DFT results

rhombohedral Al2As5Ga5Sb2 (#160) (uniaxially strained by +4.5% along [0001], zero transverse strain) was studied in r2SCAN, where its strain energy equals 19.71 meV/atom and its σ_uniaxial (tensile > 0) equals 5.577 GPa.
Within CHGNet 0.3.0+D3(BJ) (machine-learned potential), orthorhombic O2Se (#26) (-2% isotropic strain within the (010) plane) (remark: doubtful: it relaxed to a cell whose proportions differ from the given one's by over 8%) is found to have a strain energy of 2.053 meV/atom and an average in-plane stress (tensile positive) of -1.364 GPa.
Within PBEsol, AlInB8P6Sb4 (Pm) (-1% uniaxial strain along [010]) is found to have a strain energy of 1.145 meV/atom and a σ_uniaxial (tensile > 0) of -1.952 GPa.
HfTi3O8 (Cm) (-1% biaxial strain in the (100) plane) was studied in PBEsol, where its strain energy equals 2.143 meV/atom and its average in-plane stress (tensile positive) equals -2.673 GPa.
monoclinic Cu3In2Pd3SbSn (#6) (+1% isotropic strain within the (001) plane) was studied in SevenNet-0 (machine-learned potential), where its strain energy equals 1.134 meV/atom and its average in-plane stress (tensile positive) equals 0.979 GPa.
Within MACE-MPA-0 (machine-learned potential), HfNb3Si2Ge2 (Pm) (+1.2% shear strain between [001] and [010]) is found to have a strain energy of 0.945 meV/atom and a shear stress σs of 1.532 GPa.
Sr4Ga6O12S (I-43m) (+2.25% biaxial strain in the (001) plane, other dimensions held) was studied in PBEsol, where its strain energy equals 9.086 meV/atom and its average in-plane stress (tensile positive) equals 3.588 GPa.
Within PBEsol, BaGa4O7 (Pmn21) (+1% biaxial strain in the (001) plane, other dimensions held) is found to have a strain energy of 0.453 meV/atom and an average in-plane stress (tensile positive) of 0.854 GPa.
Within PBEsol, tetragonal ordered GaAs0.4Sb0.6 (#119) (+1.6% uniaxial deformation along [110]) is found to have a strain energy of 1.267 meV/atom and a σ_uniaxial (tensile > 0) of 1.058 GPa.
Within r2SCAN, tetragonal Au4W (#87) (-1% uniaxial deformation along [100]) is found to have a strain energy of 0.339 meV/atom and a σ_uniaxial (tensile > 0) of -0.587 GPa.
Within PET-OMAD-S (machine-learned potential), HfWO5 (C2/m) (+1% uniaxial strain along [001], other dimensions held) is found to have a strain energy of 1.426 meV/atom and a σ_uniaxial (tensile > 0) of 3.247 GPa.
Within LDA, tetragonal BMg3N3 (#123) (-0.75% isotropic strain within the (100) plane) is found to have a strain energy of 1.296 meV/atom and an average in-plane stress (tensile positive) of -2.571 GPa.
Within r2SCAN, trigonal BrCaO6Rh (#149) (+2.4% isotropic strain within the (0001) plane) is found to have a strain energy of 13.17 meV/atom and an average in-plane stress (tensile positive) of 7.070 GPa.
Within PBEsol, tetragonal LaO4V (#141) (+1% uniaxial deformation along [100]) is found to have a strain energy of 0.750 meV/atom and a σ_uniaxial (tensile > 0) of 1.673 GPa.
Within rVV10, CH3SiNO (Pnma) (-2% biaxial strain in the (001) plane) is found to have a strain energy of 0.575 meV/atom and an average in-plane stress (tensile positive) of -0.400 GPa.
Within LDA, cubic AlCoLiNb (#216) (-2.4% uniaxial deformation along [110]) is found to have a strain energy of 6.296 meV/atom and a σ_uniaxial (tensile > 0) of -6.667 GPa.
orthorhombic AlCuHg2Te4 (#31) (-3% uniaxial deformation along [100]) was studied in PET-OMAD-S+D3(BJ) (machine-learned potential), where its strain energy equals 3.743 meV/atom and its σ_uniaxial (tensile > 0) equals -1.389 GPa.
trigonal IO6SrTl (#149) (-2% uniaxial deformation along [1-100]) was studied in SOGGA11, where its strain energy equals 2.187 meV/atom and its σ_uniaxial (tensile > 0) equals -1.921 GPa.
Within PBEsol, Ag3TeSe4 (Cmmm) (-0.5% uniaxial strain along [001]) is found to have a strain energy of 0.086 meV/atom and a σ_uniaxial (tensile > 0) of -0.263 GPa.
Within PBEsol, tetragonal CdHg2MgSe4 (#121) (+3% (110) biaxial strain, out-of-plane dimension fixed) is found to have a strain energy of 16.15 meV/atom and an average in-plane stress (tensile positive) of 2.960 GPa.
hexagonal Ag3Ni2Y3 (#189) (+2% (0001) biaxial strain, out-of-plane dimension fixed) was studied in PET-OMAD-S (machine-learned potential), where its strain energy equals 8.657 meV/atom and its average in-plane stress (tensile positive) equals 3.375 GPa.
Within PBEsol, cinnabar-type CdTe (+1.5% [11-20]/[1-100] shear strain) is found to have a strain energy of 0.376 meV/atom and a shear stress σs of 0.268 GPa.
Nb6MnMg (Pm-3) (-0.8% uniaxial strain along [111]) was studied in OFR2, where its strain energy equals 0.323 meV/atom and its σ_uniaxial (tensile > 0) equals -0.716 GPa.
LiNbO3-type ZnSnO3 (R3c) (+1.2% uniaxial strain along [1-100]) was studied in PET-OMat-S (machine-learned potential), where its strain energy equals 1.061 meV/atom and its σ_uniaxial (tensile > 0) equals 2.424 GPa.
Within PBEsol, scheelite O4ScV (-2.4% uniaxial deformation along [110]) is found to have a strain energy of 0.627 meV/atom and a σ_uniaxial (tensile > 0) of -0.755 GPa.
vacancy-ordered double perovskite Cl6Cs2Pt (+1.6% uniaxial deformation along [110]) was studied in vdW-DF3-opt1, where its strain energy equals 0.405 meV/atom and its σ_uniaxial (tensile > 0) equals 0.339 GPa.
Ti4CoNi3Si4 (Pm) (-1.5% uniaxial strain along [010]) was studied in PET-OMat-S (machine-learned potential), where its strain energy equals 1.283 meV/atom and its σ_uniaxial (tensile > 0) equals -2.131 GPa.
cubic H6Li2Pt (#225) (uniaxially strained by +2% along [110], zero transverse strain) was studied in vdW-DF-C09, where its strain energy equals 0.645 meV/atom and its σ_uniaxial (tensile > 0) equals 1.313 GPa.
Within CHGNet 0.3.0+D3(BJ) (machine-learned potential), wolframite InO4Ta (#13) (+1% isotropic strain within the (010) plane) is found to have a strain energy of 1.500 meV/atom and an average in-plane stress (tensile positive) of 1.949 GPa.
tetragonal BaCu2O2 (#141) (uniaxially strained by +3% along [001], zero transverse strain) was studied in r2SCAN, where its strain energy equals 6.017 meV/atom and its σ_uniaxial (tensile > 0) equals 3.960 GPa.
Within PET-OMat-S (machine-learned potential), rhombohedral Cd3HgS2Se2 (#160) (+1.6% isotropic strain within the (11-20) plane) is found to have a strain energy of 3.482 meV/atom and an average in-plane stress (tensile positive) of 1.227 GPa.
triclinic CuO8P2Zn2 (#2) (-3.6% isotropic strain within the (100) plane) was studied in MACE-MPA-0 (machine-learned potential), where its strain energy equals 12.73 meV/atom and its average in-plane stress (tensile positive) equals -5.156 GPa.